Compound; System; Functional; Remark; Result
reaction between adsorbed Ru(acac)2 and one oxygen adatom on Ru(101̄1) yielding surface-bound Ru(CH₃C(O)CHC(CH₂)O)(acac) and OH species; acac: acetylacetonate; harmonic transition-state theory on rev-vdW-DF2; this method missed its lab check on barriers; "log10(kf/s⁻¹) at 200 °C, per site at unit coverages 1.2; log10(kf/s⁻¹) at 300 °C, per site at unit coverages 3.1; log10(kf/s⁻¹) at 400 °C, per site at unit coverages 4.4; lg(k_rev/s⁻¹) at 300 °C, site-normalised, unit coverages 2.8"
the reaction CH2N* → CH2* + N* on Si-terminated Mo5Si3(110); -; harmonic transition-state theory on RPBE//rev-vdW-DF2; -; "log10 of the forward rate coefficient in s⁻¹ at 200 °C -1.3; log10 of the forward rate coefficient in s⁻¹ at 300 °C 1.2; log10 of the forward rate coefficient in s⁻¹ at 400 °C 3.0; lg(k_rev/s⁻¹) at 300 °C, site-normalised, unit coverages -2.0"
O-transfer step from adsorbed MoO₂F to the Mo(321) surface, MoO₂F* → MoOF* + O*; -; harmonic transition-state theory on optB88-vdW//rev-vdW-DF2; the same calculation in rev-vdW-DF2 missed its lab check on barriers; "log10 of the forward rate coefficient in s⁻¹ at 200 °C 6.2; log10 of the forward rate coefficient in s⁻¹ at 300 °C 7.4; log10 of the forward rate coefficient in s⁻¹ at 400 °C 8.3; lg(k_rev/s⁻¹) at 300 °C, site-normalised, unit coverages 4.2"
surface reaction Ti(NH₂)I_ads → TiI_ads + NH₂_ads at the N/Ti-terminated (100) surface of TiN; -; harmonic transition-state theory on r²SCAN+rVV10//rev-vdW-DF2; the same calculation in rev-vdW-DF2 missed its lab check on barriers; "log10 of the forward rate coefficient in s⁻¹ at 200 °C -7.0; log10 of the forward rate coefficient in s⁻¹ at 300 °C -3.6; log10 of the forward rate coefficient in s⁻¹ at 400 °C -1.1; lg(k_rev/s⁻¹) at 300 °C, site-normalised, unit coverages 11.1"
the reaction RuCl2(CO)3* → RuCl(CO)3* + Cl* on Al-terminated RuAl(100); -; harmonic transition-state theory on r²SCAN+rVV10//rev-vdW-DF2; "the same calculation in rev-vdW-DF2 missed its lab check on barriers; it probably has a faster way to split; no saddle, as the path falls straight to the products"; "log10 of the forward rate coefficient in s⁻¹ at 200 °C 9.9; log10 of the forward rate coefficient in s⁻¹ at 300 °C 10.4; log10 of the forward rate coefficient in s⁻¹ at 400 °C 10.7; lg(k_rev/s⁻¹) at 300 °C, site-normalised, unit coverages 4.4; log₁₀ of the surface reaction probability per collision from the gas phase at 300 °C 0.0"
reaction NH* + O* → OH* + N* on Si-terminated MnP-type RhSi(011) (axes b < a < c); -; harmonic transition-state theory on r²SCAN+rVV10//rev-vdW-DF2; "the same calculation in rev-vdW-DF2 missed its lab check on barriers; a lower minimum lies just before the saddle"; "log10(kf/s⁻¹) at 200 °C, per site at unit coverages 13.0; log10(kf/s⁻¹) at 300 °C, per site at unit coverages 13.1; log10(kf/s⁻¹) at 400 °C, per site at unit coverages 13.1"
elementary step CH₃N(CH)CH₃* → CH₃N(C)CH₃* + H* at the Al/Ni-terminated (110) surface of NiAl; -; harmonic transition-state theory on r²SCAN+rVV10//rev-vdW-DF2; the same calculation in rev-vdW-DF2 missed its lab check on barriers; "log10 of the forward rate coefficient in s⁻¹ at 200 °C 7.9; log10 of the forward rate coefficient in s⁻¹ at 300 °C 9.1; log10 of the forward rate coefficient in s⁻¹ at 400 °C 10.0; lg(k_rev/s⁻¹) at 300 °C, site-normalised, unit coverages 5.0"
elementary step NH* → H* + N* over the silicon-terminated (101̄1) facet of hexagonal MoSi₂; -; harmonic transition-state theory on optB88-vdW//rev-vdW-DF2; the same calculation in rev-vdW-DF2 missed its lab check on barriers; "log10 of the forward rate coefficient in s⁻¹ at 200 °C -0.2; log10 of the forward rate coefficient in s⁻¹ at 300 °C 2.2; log10 of the forward rate coefficient in s⁻¹ at 400 °C 3.8; lg(k_rev/s⁻¹) at 300 °C, site-normalised, unit coverages 5.6"
SiH₃Br* → SiH₃* + Br* on the Si-terminated TaSi₂(101̄2) surface; -; harmonic transition-state theory on RPBE//rev-vdW-DF2; "it probably has a faster way to split; the reactant is unbound in this method, so this means little"; "log10 of the forward rate coefficient in s⁻¹ at 200 °C 6.1; log10 of the forward rate coefficient in s⁻¹ at 300 °C 7.1; log10 of the forward rate coefficient in s⁻¹ at 400 °C 7.8"
Langmuir–Hinshelwood step SiF* + H* → HF* + Si* on Co/Si-terminated CoSi(100); -; harmonic transition-state theory on rev-vdW-DF2; this method missed its lab check on barriers; "log10(kf/s⁻¹) at 200 °C, per site at unit coverages -2.3; log10(kf/s⁻¹) at 300 °C, per site at unit coverages 0.4; log10(kf/s⁻¹) at 400 °C, per site at unit coverages 2.3; lg(k_rev/s⁻¹) at 300 °C, site-normalised, unit coverages 9.8"
dissociation of adsorbed cyclo[CH₂CH₂CH₂CH₂CH] into cyclo[CH₂CH₂CH₂CHCH]* and H* on Ni/Si-terminated NiSi(111); -; harmonic transition-state theory on rev-vdW-DF2; this method missed its lab check on barriers; "log10 of the forward rate coefficient in s⁻¹ at 200 °C 0.7; log10 of the forward rate coefficient in s⁻¹ at 300 °C 2.8; log10 of the forward rate coefficient in s⁻¹ at 400 °C 4.4; lg(k_rev/s⁻¹) at 300 °C, site-normalised, unit coverages 0.6"
H-transfer step from adsorbed CH₃NHCHCH₂ to the Co(0001) surface, CH₃NHCHCH₂* → CH₃NHCCH₂* + H*; -; harmonic transition-state theory on r²SCAN+rVV10//rev-vdW-DF2; the same calculation in rev-vdW-DF2 missed its lab check on barriers; "log10 of the forward rate coefficient in s⁻¹ at 200 °C 8.8; log10 of the forward rate coefficient in s⁻¹ at 300 °C 9.6; log10 of the forward rate coefficient in s⁻¹ at 400 °C 10.2; lg(k_rev/s⁻¹) at 300 °C, site-normalised, unit coverages 7.7; log₁₀ of the surface reaction probability per collision from the gas phase at 300 °C 0.0"